Sn<sub>2</sub>Au<sub>3</sub>Pd<sub>4</sub> in C2/m, (001) surface, 8.4 Å film by PBEsol -> D(E) averaged from about 0.2 eV below to about 0.2 eV above E<sub>F</sub> 0.472 states/eV per atom
InPtMg in F-43m, (110) surface, 8.9 Å film by mBEEF -> D(E) averaged from about 0.2 eV below to about 0.2 eV above E<sub>F</sub> 0.420 states/eV per atom
Zr2CoSi in Pmc21, (010) surface, 5.3 Å film by PBEsol -> D(E) averaged from about 0.2 eV below to about 0.2 eV above E<sub>F</sub> 1.029 states/eV per atom
MoW<sub>4</sub>Nb<sub>5</sub> in P4/mmm, (101) surface, 12.6 Å film by r²SCAN -> D(E) averaged from about 0.2 eV below to about 0.2 eV above E<sub>F</sub> 0.735 states/eV per atom
Ni<sub>5</sub>Co in Cmmm, (010) surface, 10.4 Å film by optB88-vdW -> D(E) averaged from about 0.2 eV below to about 0.2 eV above E<sub>F</sub> 1.393 states/eV per atom, spin polarisation of the electronic states near the Fermi level -80.02 %, largest local magnetic moment (spin contribution) 1.663 Bohr magnetons
PdV<sub>5</sub> in C2/m by r2SCAN+SOC -> D(E) averaged from about 0.2 eV below to about 0.2 eV above E<sub>F</sub> 0.848 states/eV per atom
CuYBC in P4/nmm, (100) surface, 8.9 Å film by LDA -> D(E) averaged from about 0.2 eV below to about 0.2 eV above E<sub>F</sub> 0.355 states/eV per atom
SrCaAg3 in Cmcm by r²SCAN -> D(E) averaged from about 0.2 eV below to about 0.2 eV above E<sub>F</sub> 0.453 states/eV per atom
HfTiNbN3 in P3m1, (11-20) surface, 4.6 Å film by BLYP -> D(E) averaged from about 0.2 eV below to about 0.2 eV above E<sub>F</sub> 0.587 states/eV per atom
Ni<sub>2</sub>Nb, thin film exposing the (001) face, about 11 Å thick (on the ordered crystal's own axes), with W for the outermost Nb by EV93 -> D(E) averaged from about 0.2 eV below to about 0.2 eV above E<sub>F</sub> 0.835 states/eV per atom
Mo<sub>10</sub>Ta in C2/m, (110) surface, 4.1 Å film by rev-vdW-DF2 -> D(E) averaged from about 0.2 eV below to about 0.2 eV above E<sub>F</sub> 1.023 states/eV per atom
Ta<sub>2</sub>ZrHfSe<sub>8</sub> in C2/m, nanosheet, 1 layer by rVV10 -> D(E) averaged from about 0.2 eV below to about 0.2 eV above E<sub>F</sub> 0.404 states/eV per atom
Zn<sub>3</sub>CuAu<sub>2</sub>Sc<sub>3</sub> in P-62m, (10-10) surface, 6.1 Å film by r2SCAN+SOC -> D(E) averaged from about 0.2 eV below to about 0.2 eV above E<sub>F</sub> 0.761 states/eV per atom
Mo<sub>2</sub>ZrSiC<sub>4</sub> in P3m1 by HSE06 -> D(E) averaged from about 0.2 eV below to about 0.2 eV above E<sub>F</sub> 0.248 states/eV per atom
Pd8AuSn6 in R-3, (11-20) surface, 7.8 Å film by r²SCAN -> D(E) averaged from about 0.2 eV below to about 0.2 eV above E<sub>F</sub> 0.492 states/eV per atom
WTaS<sub>3</sub>Te in Cm, nanosheet, 2 layers by HSE06+D3(BJ) -> D(E) averaged from about 0.2 eV below to about 0.2 eV above E<sub>F</sub> 0.370 states/eV per atom